We ran r2SCAN+rVV10 on Ba2YAlS5 [Cmc21] and found that its energy offset between the first and second valence bands is 0.00 eV.

When trigonal SrPrIO$_6$ [P$\bar{3}$1c, #163] is calculated with r2SCAN meta-GGA, the energy offset between the first and second valence bands is 0.00 eV.

We ran r2SCAN meta-GGA on LuP5O14 [No. 15] and found that its energy offset between the first and second valence bands is 0.00 eV.

We ran r2SCAN meta-GGA on monoclinic Pb$_2$ZnTeO$_6$ [C2/m, #12] and found that its energy offset between the first and second valence bands is 0.02 eV.

We ran r2SCAN meta-GGA on orthorhombic Pb$_4$Ti$_2$Ta$_2$O$_{13}$ [Imm2, #44] and found that its energy offset between the first and second valence bands is 0.00 eV.

When LaCuSnSe3 [P21/m] is calculated with r2SCAN+rVV10, the energy offset between the first and second valence bands is 0.05 eV.

We ran r2SCAN meta-GGA on CaTi4N6 [Cmcm] and found that its energy offset between the first and second valence bands is 0.01 eV.

We ran r2SCAN meta-GGA on hexagonal Li$_{10}$N$_3$Br [P$\bar{6}$m2, #187] and found that its energy offset between the first and second valence bands is 0.20 eV.